First-principles data

bare TiN(100), MoO2Cl2 adsorbed on a full inhibitor layer of benzaldehyde (bound by benzaldehyde → benzaldehyde*; 2.2 per nm²), less one molecule per cell,, 1.78 nm² cell; transition-state theory on r2SCAN+rVV10 (remark: not checked against measurements; with estimated vibrations); k_B T² d ln k_des/dT for molecular desorption at 400 °C 4.67 eV; log10(ν_des / s⁻¹) for desorption of the intact molecule at 400 °C 19.1; log10 of the first-order rate constant for molecular desorption in s⁻¹ at 250 °C -25.9; log10 of the first-order rate constant for molecular desorption in s⁻¹ at 400 °C -15.8; log10 of the first-order rate constant for molecular desorption in s⁻¹ at 550 °C -9.5
amorphous MoO3 with 4.1 OH per nm² (a model of molybdenum's native oxide), carrying the product of O-H* + Ru(EtCp)2 → O-Ru(EtCp)* + EtCpH, H2 adsorbed, 1.46 nm² cell; transition-state theory on rev-vdW-DF2//r2SCAN+rVV10 (remark: not checked against measurements; one patch of a glass that a learned potential made; the reference surface relaxed to a lower form); k_B T² d ln k_des/dT for molecular desorption at 250 °C 0.01 eV; log10 of the first-order rate constant for molecular desorption in s⁻¹ at 150 °C 12.5; log10 of the first-order rate constant for molecular desorption in s⁻¹ at 250 °C 12.5; log10 of the first-order rate constant for molecular desorption in s⁻¹ at 350 °C 12.5; log10 of the first-order rate constant for molecular desorption in s⁻¹ at 450 °C 12.5
Ir(111) (clean surface), (cyclopentadienyl)tris(dimethylamido)hafnium adsorbed, 1.02 nm² cell; transition-state theory on rev-vdW-DF2//r2SCAN+rVV10 (remark: this method missed its lab check on desorption; crowded by its periodic images; the adsorbed molecule has a nearly broken bond); k_B T² d ln k_des/dT for molecular desorption at 250 °C 3.11 eV; log10 of the first-order rate constant for molecular desorption in s⁻¹ at 150 °C -14.6; log10 of the first-order rate constant for molecular desorption in s⁻¹ at 250 °C -7.4; log10 of the first-order rate constant for molecular desorption in s⁻¹ at 350 °C -2.6; log10 of the first-order rate constant for molecular desorption in s⁻¹ at 450 °C 0.8
W(110) (clean surface), bis(acetylacetonato)dioxomolybdenum adsorbed on a full inhibitor layer of butanethiol (bound by BuSH → C4H9S* + ½ H2; 6.1 per nm²), less one molecule per cell,, 1.48 nm² cell; transition-state theory on optB88-vdW//r2SCAN+rVV10 (remark: not checked against measurements; the reference layer relaxed to a lower form; with estimated vibrations); k_B T² d ln k_des/dT for molecular desorption at 250 °C 1.03 eV; log10 of the first-order rate constant for molecular desorption in s⁻¹ at 150 °C 6.3; log10 of the first-order rate constant for molecular desorption in s⁻¹ at 250 °C 8.7; log10 of the first-order rate constant for molecular desorption in s⁻¹ at 350 °C 10.2
amorphous HfO2 with 6.7×10¹⁴ OH/cm², Hf(NO3)4 adsorbed on a full inhibitor layer of butanethiol (bound by BuSH + OH* → C4H9S* + H2O; 3.3 per nm²), less one molecule per cell,, 1.19 nm² cell; transition-state theory on HSE06-D3(BJ)//r2SCAN+rVV10 (remark: not checked against measurements; one patch of a glass that a learned potential made; with estimated vibrations); k_B T² d ln k_des/dT for molecular desorption at 250 °C 1.56 eV; log10 of the first-order rate constant for molecular desorption in s⁻¹ at 150 °C 0.8; log10 of the first-order rate constant for molecular desorption in s⁻¹ at 250 °C 4.3; log10 of the first-order rate constant for molecular desorption in s⁻¹ at 350 °C 6.7
OH-terminated disordered RuO2 layer on Ru(0001) at 3.8 OH/nm², modelling native ruthenium oxide, dicarbonyl(cyclopentadienyl)(ethyl)ruthenium adsorbed, 1.57 nm² cell; transition-state theory on optB88-vdW//r2SCAN+rVV10 (remark: not checked against measurements; its electronic state is in doubt; one patch of a glass that a learned potential made); k_B T² d ln k_des/dT for molecular desorption at 250 °C 0.98 eV; log10 of the first-order rate constant for molecular desorption in s⁻¹ at 150 °C 6.4; log10 of the first-order rate constant for molecular desorption in s⁻¹ at 250 °C 8.7; log10 of the first-order rate constant for molecular desorption in s⁻¹ at 350 °C 10.2; log10 of the first-order rate constant for molecular desorption in s⁻¹ at 450 °C 11.2
amorphous SiO2 with 4.1 OH per nm², dicarbonyl(cyclopentadienyl)cobalt adsorbed on a full inhibitor layer of bis(dimethylamino)dimethylsilane (bound by SiMe2(NMe2)2 + H* → SiC4H12N* + C2H7N; 2.1 per nm²), less one molecule per cell,, 1.45 nm² cell; transition-state theory on optB88-vdW//r2SCAN+rVV10 (remark: not checked against measurements; one patch of a glass that a learned potential made; the reference layer relaxed to a lower form; the slab has a lower form; with estimated vibrations); k_B T² d ln k_des/dT for molecular desorption at 250 °C 0.76 eV; log10 of the first-order rate constant for molecular desorption in s⁻¹ at 150 °C 8.1; log10 of the first-order rate constant for molecular desorption in s⁻¹ at 250 °C 9.9; log10 of the first-order rate constant for molecular desorption in s⁻¹ at 350 °C 11.0
Co(0001) (clean surface), dicobalt hexacarbonyl tert-butylacetylene adsorbed, 1.47 nm² cell; transition-state theory on r2SCAN+rVV10; k_B T² d ln k_des/dT for molecular desorption at 250 °C 4.70 eV; log10(ν_des / s⁻¹) for desorption of the intact molecule at 250 °C 21.4; log10 of the first-order rate constant for molecular desorption in s⁻¹ at 150 °C -34.6; log10 of the first-order rate constant for molecular desorption in s⁻¹ at 250 °C -23.8; log10 of the first-order rate constant for molecular desorption in s⁻¹ at 350 °C -16.6; log10 of the first-order rate constant for molecular desorption in s⁻¹ at 450 °C -11.4
amorphous WO3 with 4.1 OH per nm² (a model of tungsten's native oxide), carrying the product of O-H* + Ru(EtCp)(dmpd) → O-Ru(EtCp)* + Hdmpd, H2 adsorbed, 1.46 nm² cell; transition-state theory on r2SCAN+rVV10 (remark: not checked against measurements; one patch of a glass that a learned potential made; the precursor's own reaction is doubtful); k_B T² d ln k_des/dT for molecular desorption at 250 °C 0.37 eV; log10(ν_des / s⁻¹) for desorption of the intact molecule at 250 °C 15.4; log10 of the first-order rate constant for molecular desorption in s⁻¹ at 150 °C 11.0; log10 of the first-order rate constant for molecular desorption in s⁻¹ at 250 °C 11.8; log10 of the first-order rate constant for molecular desorption in s⁻¹ at 350 °C 12.4; log10 of the first-order rate constant for molecular desorption in s⁻¹ at 450 °C 12.8
Ru(0001) (clean surface), TiI4 adsorbed on a full inhibitor layer of butanethiol (bound by BuSH → C4H9S* + ½ H2; 5.7 per nm²), 1.57 nm² cell; transition-state theory on r2SCAN+rVV10 (remark: not checked against measurements; with estimated vibrations); k_B T² d ln k_des/dT for molecular desorption at 400 °C 0.69 eV; log10(ν_des / s⁻¹) for desorption of the intact molecule at 400 °C 17.4; log10 of the first-order rate constant for molecular desorption in s⁻¹ at 250 °C 10.7; log10 of the first-order rate constant for molecular desorption in s⁻¹ at 400 °C 12.2; log10 of the first-order rate constant for molecular desorption in s⁻¹ at 550 °C 13.1
Cu(111) (clean surface), dicarbonyl(cyclopentadienyl)cobalt adsorbed, 0.88 nm² cell; transition-state theory on rev-vdW-DF2//r2SCAN+rVV10 (remark: this method missed its lab check on desorption; a structure isn't fully relaxed); k_B T² d ln k_des/dT for molecular desorption at 250 °C 0.84 eV; log10 of the first-order rate constant for molecular desorption in s⁻¹ at 150 °C 7.6; log10 of the first-order rate constant for molecular desorption in s⁻¹ at 250 °C 9.6; log10 of the first-order rate constant for molecular desorption in s⁻¹ at 350 °C 10.9; log10 of the first-order rate constant for molecular desorption in s⁻¹ at 450 °C 11.8
amorphous Al2O3 slab terminated by 7.2 F per nm², tetrakis(ethylmethylamido)hafnium adsorbed, 2.22 nm² cell; transition-state theory on optB88-vdW//r2SCAN+rVV10 (remark: not checked against measurements; includes a rearrangement of the surface; one patch of a glass that a learned potential made; the slab has a lower form); k_B T² d ln k_des/dT for molecular desorption at 250 °C 2.91 eV; log10 of the first-order rate constant for molecular desorption in s⁻¹ at 150 °C -10.4; log10 of the first-order rate constant for molecular desorption in s⁻¹ at 250 °C -3.7; log10 of the first-order rate constant for molecular desorption in s⁻¹ at 350 °C 0.8; log10 of the first-order rate constant for molecular desorption in s⁻¹ at 450 °C 4.0
Mo(110)-(2×1)-O (0.5 ML, threefold hollow sites), tricarbonyl(trimethylenemethane)ruthenium adsorbed on a full inhibitor layer of (dimethylamino)trimethylsilane (bound by SiMe3(NMe2) → SiC3H9* + C2H6N*; 1.1 per nm²), less one molecule per cell,, 1.82 nm² cell; transition-state theory on rev-vdW-DF2//r2SCAN+rVV10 (remark: not checked against measurements; with estimated vibrations); k_B T² d ln k_des/dT for molecular desorption at 250 °C 0.53 eV; log10 of the first-order rate constant for molecular desorption in s⁻¹ at 150 °C 11.2; log10 of the first-order rate constant for molecular desorption in s⁻¹ at 250 °C 12.4
amorphous Ta2O5 with 4.7×10¹⁴ OH/cm², bis(cyclopentadienyl)dihydridomolybdenum adsorbed, 1.27 nm² cell; transition-state theory on optB88-vdW//r2SCAN+rVV10 (remark: not checked against measurements; one patch of a glass that a learned potential made; the slab has a lower form); k_B T² d ln k_des/dT for molecular desorption at 250 °C 1.34 eV; log10 of the first-order rate constant for molecular desorption in s⁻¹ at 150 °C 1.8; log10 of the first-order rate constant for molecular desorption in s⁻¹ at 250 °C 4.8; log10 of the first-order rate constant for molecular desorption in s⁻¹ at 350 °C 6.9; log10 of the first-order rate constant for molecular desorption in s⁻¹ at 450 °C 8.3
bare c-TaN(100) (distorted), HfCl4 adsorbed on a full inhibitor layer of pyridine (bound by pyridine → C5H4N* + ½ H2; 5.2 per nm²), less one molecule per cell,, 1.54 nm² cell; transition-state theory on r2SCAN+rVV10 (remark: not checked against measurements; the ideal slab's distortion is peculiar to this cell; with estimated vibrations); k_B T² d ln k_des/dT for molecular desorption at 250 °C 2.08 eV; log10(ν_des / s⁻¹) for desorption of the intact molecule at 250 °C 18.0; log10 of the first-order rate constant for molecular desorption in s⁻¹ at 150 °C -6.8; log10 of the first-order rate constant for molecular desorption in s⁻¹ at 250 °C -2.1; log10 of the first-order rate constant for molecular desorption in s⁻¹ at 350 °C 1.1